Compound; Symmetry; System; Functional; Remark; Result; lab value
GaBP2; R3m; -; MACE-MPA-0 (machine-learned potential); without LO-TO splitting; highest Γ-point phonon frequency 550 1/cm; -
Mg2CdZnSe4; Cm; -; DFT-PBEsol; without LO-TO splitting; highest Γ-point phonon frequency 301 1/cm; -
HfZr2Co3Ni3Ga3; Imm2; -; DFT-HSE06; -; net magnetic moment μ 0.50 μB per atom; -
NiAs-type SnCu; P6_3/mmc; -1% biaxial strain in the (0001) plane; PET-MAD-S 1.6 (machine-learned potential); without LO-TO splitting; highest Γ-point phonon frequency 218 1/cm; -
CuSiAsTe; R3m; -; DFT-r2SCAN; -; lowest q = 0 optical phonon frequency ν_opt (minus sign if imaginary) 55.02 1/cm; -
stannite-type Cu2HgSiTe4; -; -; PET-MAD-S 1.6+D3(BJ) (machine-learned potential); -; volume 27.6 Å^3/atom; -
InGa4P3As2; I-4m2; -; DFT-HSE06; -; conduction-band effective mass 0.09 m₀; -
Ta2NbGa2; P4/mbm; -; PET-OMAD-S (machine-learned potential); without LO-TO splitting; highest Γ-point phonon frequency 303 1/cm; -
Ba2SnO4; P2_1/m; at 4 GPa; DSH; -; theoretical minimum direct band gap 6.213 eV; -
TaNbPt2Pd8; C2/m; +1.5% uniaxial strain along [100]; HSEsol+SOC; -; theoretical E_gap 0.00 eV; -
Mg2GeO4; P-3m1; -; rigid-ion Morse (force field); -; "C44 53.80 GPa; maximum zone-centre vibrational frequency of the computational cell 882.6 1/cm; Poisson's ratio νH in the Hill approximation 0.307; polycrystalline longitudinal sound velocity 6.685 km s⁻¹; transverse sound velocity vt of the polycrystalline aggregate 3.529 km s⁻¹; Debye temperature derived from elastic moduli 521.9 K"; Mg2GeO4 (olivine structure, Pnma): longitudinal speed of sound = 7.4 km/s (polycrystal, bulk density 4.028 g/cm3), transverse speed of sound = 4.22 km/s (polycrystal, bulk density 3.97 g/cm3)
Ag2InGaSSe3; P1; -; r2SCAN+D3(BJ)-ATM+SOC; -; volume 25.1 Å^3/atom; -
MgCoGe; P4/nmm; -0.75% biaxial strain in the (001) plane; HISS; without LO-TO splitting; highest Γ-point phonon frequency 326 1/cm; -
Ru3RhSn8; P422; +1% biaxial strain in the (100) plane; DFT-r2SCAN; -; volume 19.9 Å^3/atom; -
SrHg2In2; I4/mmm; on the lattice of SrHg2Al2; DFT-HSE06; -; theoretical E_gap 0.00 eV; -
Ti2W2C3; I4/mmm; -; vdW-DF-cx; -; E_f -0.43 eV/atom; -